DFT results

With GGA-PBEsol, we obtain for Sb on the Mn site (Sb_Mn) in MnMg3Te4 (space group P-4m2, tetragonal) (1 in every 4 substituted) a calculated widest band gap in the vicinity of the Fermi level of 0.245 eV and a calculated E_LUMO − E_HOMO of 0.000 eV.
With GGA-PBEsol, we obtain for the (010) surface of TaNbAsP (space group Imm2) (5.1 Å film) (remark: doubtful: it includes the strain energy of another functional's geometry) a surface energy of 2.81 J/m2.
With revPBE+D3(BJ)+U, we obtain for ordered LiIn0.5Ga0.5O2 (space group P-3m1, trigonal) an average electron effective mass of 0.33 mₑ.
Calculations on the NbNO(110) surface (space group I41md, tetragonal) (9.7 Å thick film) with GGA-PBEsol yield a conduction band minimum below the vacuum level of 4.70 eV.
With HSE, we obtain for CdKCl3 (space group Pnma, orthorhombic) a calculated direct band gap of 5.105 eV.
Calculations on the ordered Sc0.8In0.2N(010) surface (space group Immm, orthorhombic) (6.8 Å thick film) with DFT-LDA yield a conduction band minimum below the vacuum level of 3.59 eV.
Calculations on the InBNAs(11-20) surface (space group R3m, rhombohedral) (5.2 Å thick film) with GGA-PBE yield a near-Fermi-level density of states (DOS, window half-width ≈ 0.2 eV) of 0.121 states/eV per atom.
Calculations on the TiO2(010) surface (space group Pnma, orthorhombic) (5.6 Å thick film) with GGA-PBEsol yield a ⟨dNN⟩ of 1.803 Å, a height difference between the highest and lowest nuclei in the film of 4.978 Å and a shortest nearest-neighbor distance of 1.797 Å.
With r²SCAN, we obtain for Ni4Fe3 (space group R3m, rhombohedral) a near-Fermi-level density of states (DOS, window half-width ≈ 0.4 eV) of 0.922 states/eV per atom, a degree of spin polarisation around EF of -69.83 % and a highest spin magnetic moment among all atomic sites of 2.920 μB.
With PET-OMat-S (machine-learned potential), we obtain for NiPtGeSi (space group P21/m, monoclinic) a bulk modulus K of 142 GPa.
Calculations on ZrCl4 (space group P2/c, monoclinic) with PBE+D3(BJ) yield a static dielectric constant of 6.1.
Calculations on GeSiCSn (space group R3m, rhombohedral) with GGA-PBEsol yield a near-Fermi-level density of states (DOS, window half-width ≈ 0.2 eV) of 0.046 states/eV per atom.